DFT results

We ran PBEsol ΔSCF on r2SCAN+rVV10 geometries on a surface Rh atom (bonded to 9 Rh, and to Si of the adsorbate; level with the adsorbate-free surface's top heavy atom; one of 2 alike) beside reacted SiMe3Cl (split into C2H6Si (on Rh), CH3 (on Rh) and Cl (on Rh)) on Rh(111) (clean surface) (surface coverage 1.01 nm⁻²) (remark: its lab check passed, but had no case like this; other products may be lower) and found that its core-level Rh 3d5/2 binding energy (from the Fermi level, calibrated to one measured line) is 306.78 eV and its core-level Rh 3d5/2 binding-energy shift (relative to the substrate's own line) is -0.44 eV.
We ran PBE0-D3(BJ)//ωB97X-D3(BJ) on dissociative electron attachment to gas-phase SnH2(NH2) yielding SnH(NH2)⁻ + H (remark: not checked against measurements) and found that its thermochemical threshold energy at 0 K is 0.93 eV.
We ran rev-vdW-DF2 on CNH adsorbed on Al3Sc(111) exposing both Al and Sc atoms (remark: this method missed its lab check) and found that its formation energy (against CH4(g), NH3(g) and H2(g)) is 1.92 eV.
When SrZrO3 perovskite ((111) film at 0% biaxial strain, space group Pnma, pseudocubic axes a ≤ b ≤ c) is calculated with PBEsol (remark: the same calculation in PBEsol on the r2SCAN+rVV10 structure missed its lab check), the optical permittivity along a is 4.65, the optical permittivity along b is 4.68 and the optical permittivity along c is 4.68.